Calculated properties

Calculations on gaseous AlH3(OH2) (name: aquatrihydridoaluminium) with ωB97M-V without VV10//ωB97X-D3(BJ) yield an electric dipole moment of 4.56 D. Calculations on gaseous Nb(SiH3)Cl4 with ωB97X-D3(BJ) yield an electric dipole moment of 0.50 D. With PBE0-D3(BJ), we obtain for gaseous ReO3(OiPr) a molecular dipole moment of 4.86 D, an energy of the highest-lying occupied molecular orbital of -9.34 eV, a calculated HOMO-LUMO energy gap of 6.86 eV, a zero-point correction of 285.0 kJ mol⁻¹, a standard-state entropy at 298 K of 416 J/(mol K) and a harmonic wavenumber of the strongest infrared band of 1020 cm^-1. Calculations on gaseous SeH(iBu) with PBE0-D3(BJ) yield a molecular dipole moment of 1.55 D, an energy of the highest-lying occupied molecular orbital of -6.44 eV, a calculated HOMO-LUMO energy gap of 6.08 eV, a zero-point correction of 341.2 kJ mol⁻¹, a standard-state entropy at 298 K of 361 J/(mol K) and a harmonic wavenumber of the strongest infrared band of 3112 cm^-1. With ωB97M-V without VV10//ωB97X-D3(BJ), we obtain for gaseous GeF3(NH2) (name: aminotrifluorogermane) an electric dipole moment of 3.35 D. With scalar-relativistic r2SCAN, we obtain for an isolated system of one neutral boron atom and one neutral zinc atom (most stable electronic state found, plus sign indicates excess positive charge on the Zn side) a dipole moment at R = 0.35 Å of -1.43 D, a dipole moment at R = 0.4 Å of -1.79 D, a dipole moment at R = 0.45 Å of -1.95 D, a dipole moment at R = 0.5 Å of -1.24 D, a dipole moment at R = 0.6 Å of 0.22 D and a dipole moment at R = 0.7 Å of 0.36 D. With PBE0-D3(BJ), we obtain for gaseous SiF3(OiPr) a molecular dipole moment of 2.83 D, an energy of the highest-lying occupied molecular orbital of -9.16 eV, a calculated HOMO-LUMO energy gap of 8.82 eV, a zero-point correction of 285.6 kJ mol⁻¹, a standard-state entropy at 298 K of 407 J/(mol K) and a harmonic wavenumber of the strongest infrared band of 1158 cm^-1. Calculations on gaseous Co(triaz)2 (triaz: 1,3-diisopropyltriazenido) with PBE0-D3(BJ) (remark: a ground state's spin is unsure) yield a molecular dipole moment of 0.01 D, an energy of the highest-lying occupied molecular orbital of -6.00 eV, a calculated HOMO-LUMO energy gap of 4.56 eV, a zero-point correction of 1070.1 kJ mol⁻¹, a standard-state entropy at 298 K of 731 J/(mol K) and a harmonic wavenumber of the strongest infrared band of 1396 cm^-1. With scalar-relativistic r2SCAN, we obtain for an isolated system of one neutral manganese atom and one neutral nickel atom (most stable electronic state found, plus sign indicates excess positive charge on the Ni side) a dipole moment at R = 2 Å of -0.88 D. With ωB97M-V without VV10//ωB97X-D3(BJ), we obtain for gaseous FeBr(CO)3 (name: bromotricarbonyliron) (remark: a ground state's spin is unsure) an electric dipole moment of 3.17 D. Calculations on gaseous Os(PF3)5 with PBE0-D3(BJ) yield a molecular dipole moment of 0.00 D, an energy of the highest-lying occupied molecular orbital of -7.51 eV, a calculated HOMO-LUMO energy gap of 6.70 eV, a zero-point correction of 144.3 kJ mol⁻¹, a standard-state entropy at 298 K of 704 J/(mol K) and a harmonic wavenumber of the strongest infrared band of 933 cm^-1. Calculations on gaseous Hf(NMe2)3(OiPr) with PBE0-D3(BJ) yield a molecular dipole moment of 0.59 D, an energy of the highest-lying occupied molecular orbital of -5.83 eV, a calculated HOMO-LUMO energy gap of 5.54 eV, a zero-point correction of 896.0 kJ mol⁻¹, a standard-state entropy at 298 K of 661 J/(mol K) and a harmonic wavenumber of the strongest infrared band of 2963 cm^-1. Calculations on gaseous Hf(NHSiH2NHSiH2N(CH3)2)(N(CH3)2)3 with ωB97X-D3(BJ) yield an electric dipole moment of 2.86 D. With scalar-relativistic r2SCAN, we obtain for an isolated pair of neutral Mo and In atoms (lowest electronic state found, positive if the In end is positive) a dipole moment at R = 2.4 Å of -1.03 D and a dipole moment at R = 2.6 Å of -1.27 D. With PBE0-D3(BJ), we obtain for gaseous BCl3(OMe2) a molecular dipole moment of 5.99 D, an energy of the highest-lying occupied molecular orbital of -8.03 eV, a calculated HOMO-LUMO energy gap of 7.51 eV, a zero-point correction of 239.3 kJ mol⁻¹, a standard-state entropy at 298 K of 392 J/(mol K) and a harmonic wavenumber of the strongest infrared band of 799 cm^-1. With ωB97M-V without VV10//ωB97X-D3(BJ), we obtain for gaseous BClBr2 (name: dibromochloroborane) an electric dipole moment of 0.01 D and a static isotropic electronic polarizability α_iso of 10.5 Å3. Calculations on an isolated pair of neutral B and Zr atoms (lowest electronic state found, positive if the Zr end is positive) with scalar-relativistic r2SCAN yield a dipole moment at R = 0.4 Å of 0.89 D, a dipole moment at R = 0.45 Å of 1.12 D, a dipole moment at R = 0.5 Å of 1.42 D, a dipole moment at R = 0.6 Å of 2.11 D, a dipole moment at R = 0.7 Å of 2.85 D and a dipole moment at R = 0.8 Å of 3.51 D. With scalar-relativistic r2SCAN, we obtain for an isolated system of one neutral ruthenium atom and one neutral thallium atom (most stable electronic state found, plus sign indicates excess positive charge on the Tl side) a dipole moment at R = 0.4 Å of 0.44 D, a dipole moment at R = 0.45 Å of -1.69 D, a dipole moment at R = 0.5 Å of -5.95 D, a dipole moment at R = 0.6 Å of -1.30 D, a dipole moment at R = 0.7 Å of -1.33 D and a dipole moment at R = 0.8 Å of -1.14 D. With PBE0-D3(BJ), we obtain for gaseous SnF3Cl a molecular dipole moment of 1.53 D, an energy of the highest-lying occupied molecular orbital of -10.63 eV, a calculated HOMO-LUMO energy gap of 7.21 eV, a zero-point correction of 19.1 kJ mol⁻¹, a standard-state entropy at 298 K of 346 J/(mol K) and a harmonic wavenumber of the strongest infrared band of 674 cm^-1. With PBE0-D3(BJ), we obtain for gaseous InCl3(CO) a molecular dipole moment of 2.56 D, an energy of the highest-lying occupied molecular orbital of -9.17 eV, a calculated HOMO-LUMO energy gap of 6.70 eV, a zero-point correction of 26.0 kJ mol⁻¹, a standard-state entropy at 298 K of 411 J/(mol K) and a harmonic wavenumber of the strongest infrared band of 386 cm^-1. Calculations on an isolated system of one neutral titanium atom and one neutral tungsten atom (most stable electronic state found, plus sign indicates excess positive charge on the W side) with scalar-relativistic r2SCAN yield a dipole moment at R = 1.3 Å of -0.44 D, a dipole moment at R = 1.4 Å of -0.76 D, a dipole moment at R = 1.5 Å of -3.51 D, a dipole moment at R = 1.6 Å of -3.38 D, a dipole moment at R = 1.8 Å of -2.51 D and a dipole moment at R = 2 Å of -2.61 D. With ωB97X-D3(BJ), we obtain for gaseous Hf(CH3CH(CH3)O)4 an electric dipole moment of 0.88 D. With ωB97M-V without VV10//ωB97X-D3(BJ), we obtain for gaseous IMe (name: 1,3-dimethylimidazol-2-ylidene) an electric dipole moment of 2.50 D and a static isotropic electronic polarizability α_iso of 11.6 Å3. Calculations on gaseous c-C3H6 (name: cyclopropane) with ωB97M-V without VV10//ωB97X-D3(BJ) yield an electric dipole moment of 0.00 D and a static isotropic electronic polarizability α_iso of 5.42 Å3. With scalar-relativistic r2SCAN, we obtain for an isolated system of one neutral neon atom and one neutral rhenium atom (most stable electronic state found, plus sign indicates excess positive charge on the Re side) a dipole moment at R = 0.25 Å of 0.16 D, a dipole moment at R = 0.3 Å of 1.21 D, a dipole moment at R = 0.35 Å of 1.06 D, a dipole moment at R = 0.4 Å of 0.77 D, a dipole moment at R = 0.45 Å of 0.15 D and a dipole moment at R = 0.5 Å of -0.76 D. Calculations on gaseous Mo(OSi(OH)3)2Br2 with ωB97X-D3(BJ) yield an electric dipole moment of 4.65 D. Calculations on gaseous Ge(NHMe)4 with PBE0-D3(BJ) yield a molecular dipole moment of 0.22 D, an energy of the highest-lying occupied molecular orbital of -6.16 eV, a calculated HOMO-LUMO energy gap of 5.90 eV, a zero-point correction of 572.9 kJ mol⁻¹, a standard-state entropy at 298 K of 502 J/(mol K) and a harmonic wavenumber of the strongest infrared band of 2994 cm^-1. With ωB97M-V without VV10//ωB97X-D3(BJ), we obtain for gaseous Rh(O2CH) (name: (formato)rhodium) an electric dipole moment of 3.13 D. Calculations on gaseous TiBr4 with PBE0-D3(BJ) yield a molecular dipole moment of 0.00 D, an energy of the highest-lying occupied molecular orbital of -8.73 eV, a calculated HOMO-LUMO energy gap of 5.10 eV, a zero-point correction of 11.0 kJ mol⁻¹, a standard-state entropy at 298 K of 387 J/(mol K) and a harmonic wavenumber of the strongest infrared band of 399 cm^-1. Calculations on gaseous CH3F with ωB97X-D3(BJ) yield an electric dipole moment of 1.96 D. Calculations on an isolated pair of neutral S and La atoms (lowest electronic state found, positive if the La end is positive) with scalar-relativistic r2SCAN yield a dipole moment at R = 0.6 Å of -0.74 D, a dipole moment at R = 0.7 Å of 1.67 D, a dipole moment at R = 0.8 Å of 3.28 D, a dipole moment at R = 0.9 Å of 2.73 D, a dipole moment at R = 1 Å of 2.37 D and a dipole moment at R = 1.1 Å of 3.43 D. With ωB97X-D3(BJ), we obtain for gaseous Ru(N(CH3)2)Cp(CO)2 an electric dipole moment of 3.09 D.